Calculated properties

At the r2SCAN meta-GGA level, LaYGaGe [Amm2] shows a nearest neighbours (Ga–Ge) of 2.62 Å, a nearest neighbours (Y–Ge) of 3.10 Å and a nearest neighbours (La–Ga) of 3.13 Å.
At the r2SCAN meta-GGA level, Ba5Sn2Sb [I4/mcm] shows an electrons per atom (filled shells, Ba 5p) of 6.0, a band centre from the valence band top (filled shells, Ba 5p) of -14.30 eV, an electrons per atom (filled shells, Sn 5s) of 1.7, a band centre from the valence band top (filled shells, Sn 5s) of -6.65 eV, an electrons per atom (filled shells, Sn 5p) of 4.0 and a band centre from the valence band top (filled shells, Sn 5p) of -1.25 eV.
According to HSE06+SOC, CaCuN [P4_2/mmc] has a undoped Seebeck coefficient (900 K) of -447 μV/K.
According to r²SCAN with HSE06 band edges, Pm on Nb's site in R-Nb2O5 [C2/m] (in the growth that favours it most) (remark: further charges may be stable) has a formation energy with Fermi level at valence band top (charge 0) of 4.46 eV, a formation energy with Fermi level at valence band top (charge -1) of 6.25 eV and a formation energy with Fermi level at valence band top (charge -2) of 7.69 eV.
According to r2SCAN meta-GGA, the 193Ir nuclear gamma resonance (NGR) spectrum of Sc4RhIr2Ga [R-3m] has a quadrupole splitting (Ir) of -0.24 mm/s, a field gradient Vzz (Ir) of -1.54 ×10²¹ V/m² and a field gradient's asymmetry (Ir) of 0.00.
According to r2SCAN meta-GGA, Sr2CuSi [Amm2] has a formation energy of -0.30 eV per atom.
At the r²SCAN+SOC level, NbCo2Ir [Cmcm] shows an orbital moments (spins along c, Co) of 0.066 μB.
At the r²SCAN+SOC level, Fe2Rh3Pt3 [Pmmm] shows a magnetic anisotropy constant of 1.35 MJ/m³, a magnetic anisotropy energy of 0.48 meV per magnetic atom, a magnetic anisotropy field of 3.7 T, a magnetic hardness parameter of 1.43 and a bound on the energy product of 167 kJ/m³.
At the GW (G₀W₀@r²SCAN) level, Hf2TiNi4Sb4 [I-42m] shows a calculated band gap of 0.80 eV.
At the r²SCAN+SOC level, La3CuGeS7 [P6_3] shows a undoped Seebeck coefficient (900 K) of -868 μV/K.
At the r2SCAN meta-GGA level, BaPtAuAs2 [P4/nmm] shows a field gradient Vzz (Au) of -2.26 ×10²¹ V/m² and a field gradient's asymmetry (Au) of 0.00.
According to r2SCAN meta-GGA, the 197Au nuclear gamma resonance (NGR) spectrum of ZrCoAu [Cmcm] has a quadrupole splitting (Au) of -2.46 mm/s, a field gradient Vzz (Au) of -23.2 ×10²¹ V/m² and a field gradient's asymmetry (Au) of 0.01.